First-principles data

Si2GeO6 [No. 5], +0.5% strain applied along the [010] axis | DFT-PBE | longest Ge bond length in the first coordination shell: 1.747 Å